Calculated properties

## (10-10) facet of LaCl3, reaction LaH* + 2 Cl* → La vacancy + LaHCl2(g) at a top La atom (originally bonded to 8 Cl), in-plane supercell area: 1.96 nm2
r2SCAN+rVV10 results
remark: not checked against measurements
desorption energy of the etch product: 5.07 eV

## HfZrO4 (Pc), N on O's site next to Y on Hf's site, polar orthorhombic phase, Hf and Zr in alternate (001) planes, charge +3, spin 1/2, on the O site with 2 Hf and 1 Zr at a mean 2.11 Å, about C1 symmetry, nucleus: Zr with 6 O at 1.99 to 2.24 Å and 1 N at 2.26 Å, 2.26 Å from the atom with the most spin
PBEsol on HSE06 geometries results
remark: the isotropic part is numerically unsure by about 3 MHz; the isotropic part lacks core polarization
isotropic ⁹¹Zr hyperfine coupling a: 9.59 MHz

## 4H-CSi, C_Si–C_Si pair, 4H polytype, charge +1, spin 1/2, on the quasi-cubic site of Si and the quasi-cubic site of Si, about C1 symmetry, nucleus: Si with 4 C at 1.87 to 1.90 Å, 1.9 Å from the atom with the most spin
HSE06 hybrid DFT results
remark: the isotropic part lacks core polarization
isotropic ²⁹Si hyperfine coupling a: 34.4 MHz
axial ²⁹Si hyperfine coupling b (A∥ = a + 2b): 0.85 MHz

## C (Fd-3m), Al on C's site next to Mg on C's site, charge 0, spin 1/2, about Cs symmetry, nucleus: Mg with 9 C at 1.82 to 2.09 Å and 1 Al at 2.16 Å, part of the defect, 3.59 Å from the atom with the most spin
DD-PBE0 on HSE06 geometries results
quadrupole coupling eQVzz/h of ²⁵Mg: 8.68 MHz
net spin on the atom (in its Voronoi cell): 0.008 electrons

## H-Si(110) surface with each top Si atom singly terminated, etch step (*Si)SiF3 + HCl(g) → *SiH + SiClF3(g) (HCl breaking the last Si-Si back bond; once the site has reacted with 2 HF), lateral cell size: 1.25 nm²
r2SCAN+rVV10 results
remark: may include the relief of strain in an etched pit
change in the cell's outward dipole (after the step, with any gaseous product gone, from the surface before the step): 0.16 e Å

## the reaction CH3CH* → CH3* + CH* on Al-terminated D023-ZrAl3(110)
RPBE//rev-vdW-DF2 results
activation barrier from the adsorbed reactant: 1.93 eV

## the reaction Ru(CH2CHCH2)2(cod)(g) + 3 HCHO(g) → Ru(s) + 7 C2H2(g) + 3 CO(g) + 7 H2(g), cod: 1,5-cyclooctadiene
CCSD(T) with measured sublimation enthalpies results
reaction enthalpy at 298 K: 14.52 eV

## antipolar Pbca-Hf0.5Zr0.5O2 with 6.25% of the host cations replaced by cerium, Hf15Zr15Ce2O64 SQS supercell, one configuration, matched to the polar phase's (001) plane at +3% biaxial strain, own lowest-energy orientation
r2SCAN+rVV10 results
mean Bader charge of Ce: 2.41 e
mean Bader charge of Hf: 2.73 e
mean Bader charge of Zr: 2.69 e
mean Bader charge of O: -1.35 e

## V_O near the interface of orthorhombic HfO2 with its (100) face on amorphous SiO2, 1.8 Å into the orthorhombic HfO2 from interface 1, total charge +1, reaction: H in the O vacancy → the vacancy + H on a nearby anion
r2SCAN + harmonic transition-state theory results
remark: one path at one site in one model; only H's modes are counted, with one too many at the saddle; no tunnelling; not checked against measurements
kinetic isotope effect on the forward rate, hydrogen over deuterium (at 125 °C): 0.8
kinetic isotope effect on the forward rate, hydrogen over deuterium (at 400 °C): 0.9
kinetic isotope effect on the reverse rate, hydrogen over deuterium (at 125 °C): 2.3
kinetic isotope effect on the reverse rate, hydrogen over deuterium (at 400 °C): 1.6

## hydroxyl-covered monoclinic HfO2(-111) with OH densities of 2.3 nm⁻² (terminal) and 2.3 nm⁻² (bridging), W atom (in Cl4W; bonded to 4 Cl, and to 2 O of the surface) of the adsorbed product of the step O-H* + WCl5 → O-WCl4* + HCl, areal coverage of 0.76 per square nanometer
PBEsol ΔSCF on r2SCAN+rVV10 geometries results
remark: its lab check passed, but had no case like this; its calibration, in a metal, may not carry over; the product may have lower forms; about the mean of a spin-split line; less sure for a transition metal in a compound
core-level W 4f7/2 binding energy (from the vacuum level of the adsorbate-free surface, calibrated to one measured line): 39.18 eV

## amorphous In-Zn-O with In:Zn = 1:2, Zn atom (with a share of the trapped electrons; neighbours O at 1.94, 1.99 and 2.17 Å; nearest metal Zn at 2.44 Å; 1.83 Å from the defect) at an O vacancy holding one H (charge -1; as H on metal; the missing O was bonded to 4 Zn; nearest metals Zn at 1.8 Å, Zn at 1.8 Å, Zn at 2.0 Å, Zn at 2.1 Å and Zn at 2.9 Å)
r2SCAN ΔSCF results
remark: not checked against measurements; a learned potential made the glass; it may ionize in a larger cell; metals trap two of the electrons, and in HSE06 such forms are almost never as stable as charge +1; without the cell's charged background, about 0.2 eV higher per unit of positive charge
core-level Zn 2p binding-energy shift (relative to its element's mean in the defect-free film): 0.24 eV

## NTa (#187), one Cl atom captured by the Ta monovacancy
r2SCAN+rVV10 on rescaled r2SCAN geometries results
remark: not checked against measurements; the small cell strains the interstitial, raising its energy
log10 of the vacancies per host atom needed to trap half of the Cl (100 °C): -80.3
log10 of the vacancies per host atom needed to trap half of the Cl (400 °C): -44.7
log10 of the vacancies per host atom needed to trap half of the Cl (800 °C): -28.2

## a-InGaZnO (In:Ga:Zn = 3:2:1), O atom (bonded to 2 In and 1 Ga; 3.97 Å from the defect) at interstitial H (charge -1; as H on metal; nearest metals In at 1.9 Å, In at 1.9 Å, Zn at 2.3 Å, In at 2.7 Å and Ga at 3.3 Å)
HSE06 on r2SCAN geometries results
remark: such values missed their lab check; a learned potential made the glass; usually not the lowest form at this charge
quadrupole coupling C_Q of ¹⁷O: 6.26 MHz

## otherwise H-covered Si(110), reaction Ge2H5* + H* → GeH2* + GeH4(g) (elimination from an adsorbed fragment; the group's GeH3 leaves with the other site's H, and its Ge atom bonds to that site) at two bonded surface atoms (Ge-Ge2H5 and Ge-H), 1.25 nm² cell
HSE06-D3(BJ)//r2SCAN+rVV10 results
remark: not checked against measurements; the saddle may be that of another motion
activation barrier (largest rise from a minimum to a saddle): 2.27 eV
reverse barrier (largest rise from a minimum to a saddle): 0.63 eV

## pristine TiN (100) facet, Cl atom (bonded to Ti of the surface) of the adsorbed product of the step ZrCl4 → ZrCl3* + Cl*, areal coverage of 0.86 per square nanometer
r2SCAN on r2SCAN+rVV10 geometries results
remark: the product may have lower forms
Bader charge of Cl (ground state): -0.69 e
Bader charge of Cl (with the core hole, counting its charge): -0.01 e
adsorbate's gain of Bader electrons with the core hole (which overstates the charge transfer): 0.50

## amorphous In-Ga-Zn oxide (In:Ga:Zn = 1:3:6), O atom (bonded to 1 In and 3 Zn; 3.50 Å from the defect) at an O vacancy (charge +2; the missing O was bonded to 1 Ga and 3 Zn; nearest metals Zn at 2.0 Å, Zn at 2.1 Å, Zn at 2.1 Å, Ga at 2.5 Å and Zn at 3.2 Å)
r2SCAN meta-GGA results
remark: not checked against measurements; a learned potential made the glass; without the cell's charged background, about 0.2 eV higher per unit of positive charge; with the core hole its sign may differ
initial-state O 1s binding-energy shift (relative to its element's mean in the defect-free film): 0.01 eV
initial-state O 1s binding-energy shift (relative to the same atom without the defect): 0.02 eV